Computed values

Compound & Case & Theory & Remark & Result \\
\hline
short-circuited IrO$_{2}$(100)/Hf$_{0.5}$Zr$_{0.5}$O$_{2}$(001)/IrO$_{2}$(100) capacitor with a polar Pca2_1 film and O-terminated electrodes & 8 cation planes thick, ordered alloy, rutile IrO2 strained to fit the film, abrupt single-domain model, polarization counted from cubic fluorite, with 1 O removed for each outermost cation at its top interface, polarized away from the top interface, at the interface that the polarization points away from & r2SCAN+rVV10 & not checked against measurements; an electrode reconstructed & distance from the film's outermost cations to the electrode's first plane 1.33 Å; buckling of the electrode's first plane 0.45 Å; Bader charge of the nearer half of the electrode -7.38 e/nm² \\
short-circuited TiC(111)/ZnO(0001)/TiC(111) capacitor with a wurtzite film and Ti-terminated electrodes & 8 cation planes thick, rock-salt TiC strained to fit the film, single domain, at the interface that the polarization points toward & r2SCAN+rVV10 & not checked against measurements; the electrode is strained by up to 5.7%; an interface reacted; the film reconstructed here & distance from the film's outermost cations to the electrode's first plane 3.01 Å; buckling of the electrode's first plane 0.00 Å; Bader charge of the nearer half of the electrode 10.48 e/nm²; mean Bader charge of the film's outermost O -1.31 e; greatest height of the film's O beyond its outermost cations 1.94 Å \\
a shorted capacitor of wurtzite Al0.67Sc0.33N (0001) between VN(001) electrodes & 8 cation planes thick, ordered alloy with zigzag chains of the rarer cation, rock-salt VN strained to fit the film, abrupt single-domain model, at the interface that the polarization points toward & r2SCAN+rVV10 & not checked against measurements & distance from the film's outermost cations to the electrode's first plane 2.33 Å; buckling of the electrode's first plane 0.69 Å; Bader charge of the nearer half of the electrode -3.88 e/nm²; mean Bader charge of the film's outermost N -2.23 e; greatest height of the film's N beyond its outermost cations -0.38 Å \\
tetragonal P42/nmc ZrO$_{2}$ (100) film sandwiched between Ir(110) electrodes under short-circuit conditions & 8 cation planes thick, clamped to the polar phase's lattice, pseudocubic indices, fourfold axis in the plane along the polar phase's long axis, fcc Ir strained to fit the film, abrupt single-domain model, at the narrower of its two interfaces & r2SCAN+rVV10 & not checked against measurements; the film reconstructed here & distance from the film's outermost cations to the electrode's first plane 2.69 Å; buckling of the electrode's first plane 0.23 Å; Bader charge of the nearer half of the electrode -0.19 e/nm²; mean Bader charge of the film's outermost O -1.17 e; greatest height of the film's O beyond its outermost cations 1.06 Å \\